Within r²SCAN+rVV10, the band of the symmetric C-H stretch of CH3 bonded to N (2 modes per cell) at the reacting site after the step O-H* + SiMe2(NMe2)2 → O-SiMe2(NMe2)* + HNMe2 on surface-hydroxylated α-Al2O3(0001) with bridge-bonded OH at an areal density of 15.3 nm⁻² (simulation cell of 1.4 nm²) (remark: such values missed their lab check in r2SCAN+rVV10; the product may have lower forms) is found to have an intensity-weighted average harmonic wavenumber of 2943 cm^-1, an anharmonic frequency (Morse estimate) of 2807 cm^-1 and a harmonic wavenumber ν̃ of the deuterated analogue (D instead of H) of 2117 cm^-1.

A gain peak (mostly the rock of CH3 bonded to C; the higher in wavenumber of 2 such) in the infrared difference spectrum (after less before, reacting groups only, field normal to the surface, 20 cm-1 line width) of the step Hf(NEtMe)4 → Hf(NEtMe)3* + NEtMe* on bare Si(100), with buckled dimers (p(2×2)) (1.2 nm² cell) was studied in r²SCAN+rVV10 (remark: the product may have lower forms), where its ω_harm equals 1018 cm^-1.

A complex of a magnesium-on-silicon substitution and a carbon-on-silicon substitution (Mg_Si–C_Si) in α-quartz SiO2 (charge -2, C1 symmetry, local vibrational mode: the highest of 4, mainly a stretch of O-C) was studied in HSE06 at r²SCAN's lattice (remark: its lab check passed, but had no case like this), where its harmonic vibrational wavenumber equals 1417 cm^-1.

Hydrogen in an interstitial position (H_i) in wurtzite ZnO (P63mc) (charge +1, C3v symmetry, local vibrational mode: the 3rd highest of 3, mostly of atoms other than the defect's H, in a phonon gap) was studied in RPBE at r²SCAN's lattice (remark: its lab check passed, but had no case like this), where its harmonic vibrational wavenumber equals 344 cm^-1.